Simulation summary

compound, space group, case, method, result
MnHgCl2, C2/m, +0.8% biaxial strain in the (010) plane, GGA-PBEsol, maximum zone-centre vibrational frequency of the computational cell 258.1 cm-1; largest on-site spin moment 4.396 μ_B; strain energy 0.250 meV/atom; mean biaxial stress (tension positive) 0.192 GPa
AgICl6, Fm-3m, -, DFT-LDA, modulus of rigidity (Hill average) 12.94 GPa; Young's modulus (Voigt–Reuss–Hill average) 34.97 GPa; second-order elastic constant C11 86.48 GPa; second-order elastic constant C12 15.54 GPa; second-order elastic constant C44 5.54 GPa; polycrystalline Poisson's ratio ν (Hill average) 0.351
LaIr2Al2B, P4/mmm, -, RPA@r2SCAN, ΔH_f -0.69 eV/atom
In₅B₂Sb₇, "I4̄m2, #119", -, PET-OMat-S (machine-learned potential), volume 30.6 Å³ per atom